Simulation summary

crystal  space group  system  theory  electron effective mass [electron masses]
C4H10N2O4  P212121  -1.5% biaxial strain in the (001) plane  rVV10  3.44